When Ca₂Pb₃Bi₂O₂ (space group P-4m2) is calculated with r2SCAN+D3(BJ), the density of states within about 0.2 eV of the Fermi level is 0.041 states/eV per atom.
We ran rev-vdW-DF2 on BaMg₃Te₄ (space group P4/mmm) and found that its volume is 32 Å³/atom.
When NaRb2N (space group C2) is calculated with WC, the formation energy is 0.2 eV/atom.
When RbSrBiBr6 (space group P312) is calculated with HSE06, the volume is 43 Å³/atom.
We ran rev-vdW-DF2 on Ba₂Ca₂IBr₇ (space group Cm) and found that its theoretical band gap is 3.4 eV.
When AuLiCuPSe4 (space group I-4) is calculated with HSE06, the theoretical band gap is 1.4 eV.
When SrMg₅Pd₂ (space group Immm) is calculated with r²SCAN, the lattice constant a is 4.321 Å, the lattice constant b is 8.168 Å, the lattice constant c is 10.39 Å, the density is 3.823 g/cm³, the mean distance to the nearest neighbour is 2.760 Å and the mean distance from Mg to its 2 nearest neighbours is 2.723 Å.
We ran r²SCAN on BaSrZn₂O₂S₂ (space group P3m1) and found that its static dielectric constant is 11.
We ran r²SCAN on ScAlN₂ (space group P3m1) (-0.8% biaxial strain in the (0001) plane) and found that its energy relative to the unstrained cell is 1.437 meV/atom and its mean in-plane stress, positive in tension is -2.188 GPa.
We ran vdW-DF3-opt1 on NbRh₂Cu (space group P4/mmm) (on the lattice of ZrRh2Cu) and found that its density of states within about 0.2 eV of the Fermi level is 0.292 states/eV per atom and its mean Fermi velocity is 4.548 10⁵ m/s.
When Sn3N4 (space group R-3m) is calculated with LDA (remark: without LO-TO splitting), the highest zone-center phonon is 643 cm-1.
When RbMgH₂F (space group P4/mmm) (+2.25% uniaxial strain along [110]) is calculated with DD-RSH-CAM, the theoretical smallest direct gap is 6.697 eV.
When B2 IrAl (-0.75% uniaxial strain along [001]) is calculated with r²SCAN, the density is 13.62 g/cm³, the mean distance to the nearest neighbour is 2.590 Å, the shortest distance from Ir to its first shell of neighbours is 2.590 Å, the longest distance from Ir to its first shell of neighbours is 2.590 Å and the mean transverse strain is 0.229 %. Experiment gives unstrained IrAl (Pm-3m) a density of 13.709 g/cm³ (X-ray).
When NiCuTe (space group F-43m) is calculated with WC, the formation energy is -0.1 eV/atom.
We ran r²SCAN on AlC₂ (space group P6/mmm) (on the lattice of AlB2) and found that its density of states within about 0.2 eV of the Fermi level is 0.378 states/eV per atom and its mean Fermi velocity is 9.476 10⁵ m/s.
When CsRbSn2F6 (space group Amm2) is calculated with r²SCAN, the lowest optical phonon at the zone centre (negative if imaginary) is 14.76 cm⁻¹, the mean electronic relative permittivity is 2.655 and the long-wavelength refractive index (mean over directions) is 1.629.
We ran PBEsol on Cd₅PbSSe₅ (space group R3) (on the lattice of Cd5HgSSe5) (remark: doubtful: a control may not isolate what it is meant to, or may not be quite as described) and found that its lowest optical phonon at the zone centre (negative if imaginary) is 25.57 cm⁻¹.
When Cd₃HgTe₄ (space group P-43m) is calculated with r2SCAN+D3(BJ), the volume is 35 Å³/atom.
When Cs2HgSiSe4 (space group I-4) is calculated with PET-OMAD-S (machine-learned potential), the lowest optical phonon at the zone centre (negative if imaginary) is 23.15 cm⁻¹.
We ran HSE06 on Hf₃TiAl₂C₂ (space group P3m1) and found that its formation energy is -0.8 eV/atom.
We ran PBEsol on ScMoN₃ (space group Pmc2₁) (remark: doubtful) and found that its mean electronic relative permittivity is 11.77 and its long-wavelength refractive index (mean over directions) is 3.431.
We ran TM on InB₄P₅ (space group R3m) and found that its formation energy is -0.2 eV/atom.
When In₃Ga₂P₄Sb (space group Cm) is calculated with N12, the hole mass (harmonic mean over directions) is 0.142 m_e and the energy of mixing from In5P4Sb and Ga5P4Sb in the Cm structure is 1.061 meV/atom.
When MgAg₂SiTe₄ (space group I-42m) (-1% biaxial strain in the (100) plane) is calculated with MACE-MPA-0 (machine-learned potential), the energy relative to the unstrained cell is 0.711 meV/atom and the mean in-plane stress, positive in tension is -0.353 GPa.